Computed values

Compound; Symmetry; System; Method; Result
W₄BC; P2/c; -0.75% biaxial strain parallel to (100); OFR2; density of states N(E) averaged over approximately E_F ± 0.4 eV 0.441 states/eV per atom
Ta₂NbW₅; Cmmm; -; GGA-PBEsol; "density of states N(E) averaged over approximately E_F ± 0.4 eV 0.519 states/eV per atom; G_H 116.6 GPa; E_VRH 306.8 GPa; maximum zone-centre vibrational frequency of the computational cell 268.5 cm-1; total-energy difference E − E(ordered I4/mmm) 6.156 meV/atom; polycrystalline Poisson's ratio ν (Hill average) 0.315"
Mo₂CrRuN₄; P-3m1; P-3m1 chemical order, 18% hetero-pairs; rMS-RPBEl; density of states N(E) averaged over approximately E_F ± 0.4 eV 0.666 states/eV per atom
Pt5S3Se6Te; P3m1; +2.25% biaxial strain in the (0001) plane; v2-sregTM; density of states N(E) averaged over approximately E_F ± 0.4 eV 0.268 states/eV per atom
La₈Pt₂Se₂TeS₃; C2/m; -; MVS; density of states N(E) averaged over approximately E_F ± 0.4 eV 0.641 states/eV per atom
TiNb₃Co₇Pt; R3m; -; GGA-PBEsol; density of states N(E) averaged over approximately E_F ± 0.4 eV 1.380 states/eV per atom
PdNi₇Si₈; Cm; -; GGA-PBEsol; density of states N(E) averaged over approximately E_F ± 0.4 eV 0.282 states/eV per atom
Ti₃Ru₂Ir; I4/mmm; I4/mmm chemical order, 56% hetero-pairs; rSCAN; density of states N(E) averaged over approximately E_F ± 0.4 eV 0.899 states/eV per atom
MgVO₃; R-3; non-spin-polarized; r²SCAN+D3(BJ)-ATM; "density of states N(E) averaged over approximately E_F ± 0.4 eV 0.771 states/eV per atom; relative energy vs. FM start 315.1 meV per V atom"
Pd₆AuCu₂Sn₃; Pmmm; -; GGA-PBEsol; "density of states N(E) averaged over approximately E_F ± 0.4 eV 0.433 states/eV per atom; G_H 49.31 GPa; E_VRH 134.6 GPa; polycrystalline Poisson's ratio ν (Hill average) 0.365; v_L (polycrystal) 4.447 km/s; speed of sound (shear waves, polycrystal) 2.049 km/s"
NbAuGa; P-6m2; -; AM05; density of states N(E) averaged over approximately E_F ± 0.4 eV 0.643 states/eV per atom
Mn₅Fe₂Ni₇; P4/mmm; +1.2% biaxial strain parallel to (001); HSE; "density of states N(E) averaged over approximately E_F ± 0.4 eV 0.162 states/eV per atom; electron spin polarization in an energy window around E_F 41.15 %; largest on-site spin moment 4.014 Bohr magnetons"
NpB₁₂; Fm-3m; -; HSE; "density of states N(E) averaged over approximately E_F ± 0.4 eV 0.096 states/eV per atom; electron spin polarization in an energy window around E_F -9.23 %; largest on-site spin moment 2.953 Bohr magnetons"
Co₃Al₂Si; P4/mmm; antiferromagnetic order between adjacent (110) planes; PBEsol+SOC; "density of states N(E) averaged over approximately E_F ± 0.4 eV 0.609 states/eV per atom; largest on-site spin moment 0.000 Bohr magnetons; energy difference ΔE relative to the calculation started from ferromagnetic (FM) order 10.22 meV per Co atom"
Ni₈B₃C; P422; +2.4% biaxial strain parallel to (110); DFT-LDA; density of states N(E) averaged over approximately E_F ± 0.4 eV 0.629 states/eV per atom
Hf₂CoNiSi₂Ge₂; Pm; Pm chemical order, 50% hetero-pairs; GGA-PBEsol; "density of states N(E) averaged over approximately E_F ± 0.4 eV 0.385 states/eV per atom; energy difference ΔE with respect to the Pm arrangement having 75% dissimilar-atom pairs 2.506 meV/atom"